Computed values

hexagonal MoP in P-6m2, vacancy-assisted Mn migration, substitutional on the Mo site, paired with V_Mo by r2SCAN meta-GGA (remark: not checked against measurements; activation energies built on it missed their lab check) → migration barrier within the (001) plane 3.81 eV, upper bound on the migration barrier for three-dimensional diffusion 5.23 eV, highest saddle-point energy for solute jumps, relative to the most stable solute–vacancy pair 1.43 eV
oxidative attack of H2O2 together with NH3 on the Si–Si bond of the silicon model cluster SiHF2-SiH3 in water, 1 mol dm⁻³ preassociated etchant, 3 further water molecules treated explicitly, oxidation in more than one elementary step by DLPNO-CCSD(T)/CBS//B3LYP-D4 plus ωB97M-V/SMD solvation (remark: this method missed its lab check) → maximum Gibbs energy rise from the reactants or any minimum to a later transition state at 25 °C 38.0 kJ/mol, log₁₀(k_TST/s⁻¹) per bond (25 °C, [preassociated etchant] = 1 M) 6.1
wz-GaN:Be,Ti with 8.33% Be and 8.33% Ti as percentages of all cation sites, σ = 0, Ga40Be4Ti4N48 SQS (one configuration), lowest path found for P reversal of 48 f.u., no constraint on the path by DFT-LDA (remark: not checked against measurements) → polarisation switching barrier 101.7 meV per formula unit
the aqueous equilibrium [Y(H3SiO4)(H2O)7]²⁺ + H3SiO4⁻ ⇌ [Y(H3SiO4)2(H2O)6]⁺ + H2O, ligand, in any protonation state: silicate by PBE0-D3(BJ)/SMD//B3LYP-D4 with 12 explicit outer waters (remark: the same calculation in ωB97M-V/SMD missed its lab check; the method's mean absolute error on like measurements is 3.3 log units) → log10 of the stability constant at 25 °C 4.9
H loss from SiH3N(CH3)2* to form SiH2N(CH3)2* and H* on the Si-terminated (112) facet of tetragonal-phase MoSi2 already carrying 16.9 Si adatoms per nm², 1.24 nm² of surface per periodic cell by optB88-vdW//rev-vdW-DF2 (remark: the same calculation in rev-vdW-DF2 missed its lab check on clean surfaces' barriers; the layer has a lower arrangement that the search missed; the surface itself rearranges; the layer rearranges into a lower form than its reference; it binds differently on the clean surface) → transition-state destabilisation relative to the clean surface, both energies referenced to the gas (positive = less stable) 0.59 eV
elementary step SiICH3* → CH3* + SiI* over Si/Ti-terminated C54-TiSi2(131) with lattice axes ordered a < b < c by rev-vdW-DF2 (remark: this method missed its lab check) → activation energy from the adsorbed reactant 1.32 eV
process H2O + SiH3(OH) → SiH2(OH)2 + H2 in the aqueous phase, purely implicit solvation in pure water, undissociated molecules at 1 M by PBE0-D3(BJ)/SMD//B3LYP-D4 (remark: checked against only a few measurements) → Gibbs free energy change for the reaction at 25 °C -76.9 kJ/mol
dissociation of adsorbed Si2H6 into 2 SiH3* on Si-terminated tetragonal WSi2(112) precovered with 8.0 Cl atoms nm⁻², 1.24 nm² of surface per periodic cell by r2SCAN+rVV10//rev-vdW-DF2 (remark: the same calculation in rev-vdW-DF2 missed its lab check on clean surfaces' barriers; the surface itself rearranges; the layer has a lower arrangement that the search missed; may include a further rebuilding of the surface; no saddle, and the path may rise further) → E_max(proposed path) − E(adsorbed reactant) 2.92 eV, maximum energy along the proposed path relative to the separately adsorbed products 3.21 eV
gas-phase dissociative ionization e⁻ + Ti(NMe2)3(OSiH3) → Ti(NMe2)2(OSiH3)⁺ + NMe2 + 2 e⁻ by r2SCAN-D4//ωB97X-D3(BJ) (remark: not checked against measurements) → 0 K thermochemical threshold energy 9.22 eV
alpha-Al2O3 in R-3c, interstitial Al, net spin 0 μB at charge +3 and 1 μB at charge +2 by DD-r2SCAN (remark: one charge is never the lowest (negative U); from an extrapolated curve; such barriers missed their lab check, and real ones can be far lower) → classical barrier to electron trapping by the defect in charge state +3, from configuration-coordinate curves 0.12 eV, Marcus barrier height for electron trapping at the defect with charge +3 0.10 eV, Marcus-theory energy barrier to hole capture, initial charge +2 1.68 eV
F-43m AlSb host with sulfur incorporated at 1.56% of the antimony lattice positions (2.7×10²⁰ cm⁻³), periodically arranged neutral impurities, cell dimensions from r2SCAN+rVV10 for the undoped crystal, no spin-orbit interaction by LAK on r2SCAN geometries (remark: not checked against measurements; its carriers are neither clearly free nor bound) → position of the L conduction-band minimum relative to E_c before doping 0.216 eV, conduction band energy at the Γ point with respect to the CBM in the pristine host 0.706 eV
(111) face of bare iridium, ordered monolayer of the thiol C12H23F3S (R-SH → RS* + ½ H2, R = 12,12,12-trifluorododecyl), packing density 4.49 molecules/nm², 2 per supercell by optB88-vdW on rev-vdW-DF2 geometries (remark: not checked against measurements; a thicker slab probably binds a little more strongly) → grafting energy per molecule from the vapour onto the ungrafted surface (favourable when negative) -3.06 eV
RuCl2(CO)3* → RuCl(CO)3* + Cl* reaction on CH3-precovered (6.2 CH3/nm²) RuSi(110) of CsCl type with Ru/Si termination, 0.97 nm² of surface per periodic cell by rev-vdW-DF2 (remark: this method missed its lab check on clean surfaces' barriers; the barrier may be too high, as the path starts above the reactants' lowest state; the saddle has no imaginary mode on a rigid slab; the surface itself rearranges; the layer rearranges into a higher form than its reference, and a lower one may exist) → E_a,app (from the gas-phase reactant) -0.75 eV, transition-state destabilisation relative to the clean surface, both energies referenced to the gas (positive = less stable) 2.12 eV
a shorted capacitor of polar (Pca21) ZrO2 (001) between Ti(0001) electrodes, 8 cation planes thick, hcp Ti strained to fit the film, abrupt single-domain model, polarization counted from cubic fluorite by LDA on r2SCAN+rVV10 geometries (remark: not checked against measurements; the film became distorted at an interface) → out-of-plane internal field E_int in the film (positive if parallel to the polarization) -1.7 MV/cm
reaction Ru(EtCp)* + O* → Ru(cyclo[C(CHCH3)CHCHCHCH])* + OH* on Ru(10-11) by harmonic transition-state theory on optB88-vdW//rev-vdW-DF2 (remark: the same calculation in rev-vdW-DF2 missed its lab check on barriers; an adsorbate's ring lies on the surface, and has nearly left its metal; the barrier may be too low, as DFT didn't follow the whole path) → common logarithm of the rate constant of the back reaction in s⁻¹ per site, at 300 °C and unit coverages 3.4
amorphous HfO2 with an unpassivated surface, etch step NF3(g) → 2 F (each on 1 Hf) + NF (on 1 O), with the surface's Hf-O parted (NF3 breaking its N-F bond), simulation cell with a 1.19 nm² cross-section parallel to the surface by ωB97M-V//r2SCAN+rVV10 (remark: not checked against measurements; one patch of a glass that a learned potential made) → E_a from the adsorbed state 0.33 eV, E_TS relative to the separated reactants -0.25 eV, energy barrier for the back reaction 4.79 eV, maximum energy climb along the reaction path, from any state to a later one 0.33 eV
β-Si3N4(0001) with NH2 and NH coverages of 6.0 and 6.0 nm⁻², band of the bend of CH bonded to two C (the 9th highest in wavenumber of 9 such; one mode per cell) at the reacting site after the step N-H* + SiPh(OMe)3 → N-SiPh(OMe)2* + MeOH, cell covering 1.5 square nanometres by r2SCAN+rVV10 (remark: such values missed their lab check in r2SCAN+rVV10; the product may have lower forms) → harmonic frequency ω 717 cm⁻¹, ν̃_harm with H replaced by ²H 551 cm⁻¹
wurtzite GaN with In on 8.33% of the cation sites, (0001) film at -1% biaxial strain, one quasi-random Ga44In4N48 cell, uniform polarization reversal through the layered hexagonal structure by r2SCAN+rVV10 (remark: this method missed its lab check; real films switch at far lower fields) → intrinsic coercive field from the maximum slope of the switching path, forward 48.9 MV/cm, backward-switching intrinsic E_c, from the steepest gradient of the energy–polarization path 48.8 MV/cm
amorphous SiOCN with 11% H (modelled as Si40O40N18C10H14), reaction Si-O + HBr → Si-Br + H-O of one molecule with one Si-O bond, at one 1.62 Å bond picked as typical, with the attacked Si bonded to 3 O and 1 N, and the leaving O to 2 Si at an angle of 120° to the bond by PBE0-D3(BJ) on r2SCAN+rVV10 geometries (remark: barely checked against measurements; the glass is a bond-switching model; probably about 0.2 eV too low, to judge by coupled cluster on molecules; the highest of 2 saddles; the attacked bond doesn't fully break; the search may have missed a lower form) → barrier height ΔE‡ relative to the infinitely separated molecule and glass 2.31 eV, E_a (from the molecule's lowest state next to the bond) 2.81 eV
unpassivated Si(100) reconstructed into asymmetric dimers with p(2×2) periodicity, band of the antisymmetric C-H stretch of CH3 bonded to N (the higher in wavenumber of 2 such; 9 modes per cell) at the reacting site after the step HfCp(NMe2)3 → Hf(C5H5)(NMe2)2* + NMe2*, cell covering 1.2 square nanometres by rev-vdW-DF2 (remark: not checked against measurements; the product may have lower forms) → per-cell infrared absorption intensity for light polarized normal to the surface 27 km/mol
dangling bond on a Si atom bound to one other Si and two O atoms in the vicinity of the SiO2 interface on (110) Si0.75Ge0.25 pseudomorphic to Si, 1.4 Å into the amorphous SiO2 from interface 1, total charge 0, reaction: Si• + NH3 → Si-NH2 + H by HSE06 hybrid DFT (remark: one path at one site in one model; the bonds that change differ from those named; the released atom ends up bonded, not free; only one step of a longer route, starting from an intermediate; not checked against measurements) → barrier height for the reverse reaction 0.56 eV
the reaction Si2H6* → 2 SiH3* on Si-terminated NiSi2(111) precovered with 5.2 CH2CHCH2 per nm², 1.15 nm² cell by harmonic transition-state theory on r2SCAN+rVV10//rev-vdW-DF2 (remark: the same calculation in rev-vdW-DF2 missed its lab check on clean surfaces' barriers; the surface itself rearranges; the layer has a lower arrangement that the search missed; counts from the reactant's rearranged layer; the search may have missed a lower arrangement of the layer; no saddle, and the path may rise further) → common logarithm of the rate constant of the back reaction in s⁻¹ per site, at 300 °C and unit coverages -12.4
HgI2 crystal, layered, space group P42/nmc, Z = 8 per primitive cell by r2SCAN-D4//rev-vdW-DF2 (remark: the same calculation in rev-vdW-DF2 missed its lab check on differences between like compounds; melting and decomposition are ignored) → log₁₀(P_sat/Pa) at 25 °C -0.1, log₁₀(P_sat/Pa) at 100 °C 2.5, log₁₀(P_sat/Pa) at 150 °C 3.7, log₁₀(P_sat/Pa) at 200 °C 4.7, T_sub at a vapor pressure of 1 Torr 360 K
process HF + SiH2(NH2)2 → SiHF(NH2)2 + H2 in the aqueous phase, purely implicit solvation in pure water, undissociated molecules at 1 M by ωB97M-V/SMD//B3LYP-D4 (remark: checked against only a few measurements; the continuum hydrates HF too weakly) → Gibbs free energy change for the reaction at 25 °C -131.6 kJ/mol, electronic reaction energy -128.3 kJ/mol